First-principles data

1. NH adsorbed on the Ni(111) surface: RPBE//rev-vdW-DF2 (remark: the same calculation in rev-vdW-DF2 missed its lab check) formation energy (against NH3(g) and H2(g)) 0.28 eV
2. OH adsorbed on the Pt(111) surface: RPBE//rev-vdW-DF2 (remark: the same calculation in rev-vdW-DF2 missed its lab check) formation energy (against H2O(g) and H2(g)) 1.13 eV
3. Co(Me-amd) adsorbed on Al/Co-terminated CoAl(110), Me-amd: N,N'-dimethylacetamidinate: rev-vdW-DF2 (remark: this method missed its lab check) formation energy (against Co(s), CH4(g), NH3(g) and H2(g)) 4.04 eV
4. Al(Me-amd)(CH3) adsorbed on Ru(0001), Me-amd: N,N'-dimethylacetamidinate: r2SCAN+rVV10//rev-vdW-DF2 (remark: the same calculation in rev-vdW-DF2 missed its lab check) formation energy (against Al(s), CH4(g), NH3(g) and H2(g)) 1.71 eV